Computed values

GaSrNaF₆ [#149] / HSE06 (remark: without LO-TO splitting) / highest optical phonon frequency at Γ: 532 cm^-1
GaNb₂ [#189] / HSE06 / heat of formation: -0.29 eV atom⁻¹
Ni₂YMgP₂ [#164] / r2SCAN (remark: doubtful: two programs disagree under PBEsol) / ħω_p,c: 1.681 eV / ρλ product along [001]: 68.62 10⁻¹⁶ Ω m²
FrAg4Br5 [Immm] / r2SCAN / average volume per atom: 29.6 Å³/atom